Simulation summary

SiSeS in Pmmn, no. 59, carriers: electrons / PBEsol, with the gap widened to HSE06's / ε$_{∞}$ (scissor-corrected to the HSE06 gap): 5.5 / total (electronic + ionic) dielectric constant with the gap shifted to that of HSE06: 8.0
AgAs$_{2}$ in Pca2$_{1}$, no. 29 / AMSET without the carriers' screening of phonons (r2SCAN's bands fitted to HSE06's, with spin-orbit coupling) / Seebeck coefficient calculated with AMSET at 600 K and an electron concentration of 10¹⁹ cm⁻³: -432 uV/K / inverse electron lifetime due to polar phonons in the impurity-free crystal at 600 K: 28.9 per ps / Fröhlich scattering fraction for electrons in the impurity-free crystal at 600 K: 69 % / electrical conductivity at an electron concentration of 10¹⁹ cm⁻³ and 600 K (AMSET): 69 S/cm